Simulation summary

Cu<sub>6</sub>S<sub>5</sub>Se (P3m1, trigonal) | MACE-MPA-0 (machine-learned potential) (remark: without LO-TO splitting) | highest phonon wavenumber at q = 0 (without LO–TO splitting): 303 cm^-1
NbGaLu<sub>4</sub>O<sub>10</sub> (Cc, monoclinic) | PBE (remark: doubtful) | reciprocal of the direction-averaged inverse hole effective mass: 6.079 mₑ
β-MoGe<sub>2</sub>, (001) in-plane biaxial strain of +0.5% | r²SCAN | electronic density of states near the Fermi level (within about 0.2 eV): 0.147 states/eV per atom | energy difference ΔE with respect to the unstrained lattice: 0.825 meV per atom | avg. in-plane stress (+ = tension): 1.977 GPa
zinc-blende GaN | PBE | relative permittivity ε<sub>r</sub> (electronic contribution, averaged over directions): 6.105 | zero-frequency electronic refractive index (directional average): 2.471 | birefringence n<sub>∥</sub> − n<sub>⊥</sub> relative to the optic axis: 0.000 [observed: electronic permittivity = 5.35 (zinc blende, single crystal, 300 K), refractive index = 2.5 (zincblende, at 413 nm)]
Al<sub>3</sub>SnTiZr<sub>3</sub> (Pm, monoclinic), keeping the Zr<sub>3</sub>TiGaAl<sub>3</sub> lattice | PBE | calculated band gap: 0.00 eV
In<sub>4</sub>Au<sub>3</sub> (I4/mmm, tetragonal) | PET-OMat-S (machine-learned potential) (remark: without LO-TO splitting) | highest phonon wavenumber at q = 0 (without LO–TO splitting): 117 cm^-1
CuTa (R-3m, rhombohedral) | PET-OMat-S (machine-learned potential) | C<sub>44</sub>: 50.50 GPa
SnGeSi<sub>2</sub>O<sub>8</sub> (C2/m, monoclinic) | PBEsol (remark: without LO-TO splitting) | highest phonon wavenumber at q = 0 (without LO–TO splitting): 846 cm^-1
Ga<sub>2</sub>In<sub>5</sub>PAs<sub>6</sub> (R3m, rhombohedral) | PBE+D3(BJ) | formation energy per atom: -0.20 eV atom⁻¹
MoW<sub>2</sub> (Fmmm, orthorhombic) | PBEsol | unit-cell parameter a: 3.146 Å | cell length b: 4.454 Å | unit-cell parameter c: 13.36 Å | ρ: 16.45 g/cm3 | average nearest-neighbor distance: 2.723 Å
ε-Sn<sub>2</sub>Au, (001) in-plane biaxial strain of +0.75% | PET-MAD-S 1.6 (machine-learned potential) | energy difference ΔE with respect to the unstrained lattice: 0.592 meV per atom | avg. in-plane stress (+ = tension): 0.517 GPa
WMo3Te8 (Imm2) | LDA (remark: doubtful: it includes the strain energy of another functional's geometry) | formation energy per atom: -0.16 eV atom⁻¹